Computed values

Q: What does vdW-DF2 give for Ga12Te5SeS4 in P2/m, no. 10?
A: The density of states within about 0.4 eV of the Fermi energy is 0.350 states/eV per atom.

Q: What does r²SCAN give for the (101) facet of CaCo2Sb2 (calcium cobalt antimonide) in I4/mmm, no. 139 (t_film = 11.8 Å)?
A: The WF is 4.82 eV.

Task: estimate the PET-MAD-S 1.6 (machine-learned potential) result for Ti6N5 (titanium nitride) in C2/m, no. 12.
Answer: B_0 221 GPa

Task: estimate the DFT-LDA result for Rb3NbS2Te2 in Fmm2 (remark: doubtful).
Answer: hole effective mass (harmonic mean over directions) 0.895 m_e

Task: estimate the r²SCAN result for Ca2Pt2Ge (calcium platinum germanide) in Fdd2, no. 43.
Answer: unit-cell edge length a 9.797 Å, b 15.70 Å, unit-cell parameter c 5.558 Å, density 8.440 g/cm³, average nearest-neighbor distance ⟨d_NN⟩ 2.709 Å and smallest interatomic separation 2.497 Å

Task: estimate the MACE-MPA-0 (machine-learned potential) result for the V-Co compound V2Co in I4/mcm, no. 140.
Answer: VRH shear modulus G 36.63 GPa, E_VRH 102.5 GPa, elastic constant C11 206.2 GPa, elastic constant C12 176.8 GPa, elastic constant C13 123.7 GPa and elastic constant C33 266.0 GPa

Task: estimate the HISS result for the (100) surface of GaAl2As3 in Pmn21 (8.0 Å film).
Answer: calculated bandgap energy 2.03 eV

Q: What does TASK give for Sc substituting for Ca in K2NiF4-type Ca2SiO4 in I4/mmm (1 in 18)?
A: The total magnetic moment per cell is 1 μB and the largest local spin magnetic moment μ_spin is 0.769 μB.

Task: estimate the WC result for a sheet of Bi2OS2.
Answer: E_vac − E_VBM 5.23 eV

Task: estimate the PBEsol+DMFT result for Z phase (NbCrN).
Answer: largest long-lived d-shell local moment in the paramagnetic state 0.155 μB and max. instantaneous d moment 1.917 μB

Task: estimate the GGA-PBEsol result for the (110) surface of Zr3In2Al in P4/mmm (4.4 Å film).
Answer: surface energy per unit area 1.54 J/m^2

Task: estimate the PET-OMAD-S (machine-learned potential) result for a neutral Ge vacancy (VGe) (next to 2 Si and 2 Sn) in Sn5Ge2Si5 in P1, no. 1 (supercell size: 24 atoms, reference: pure elements).
Answer: E_form 1.66 eV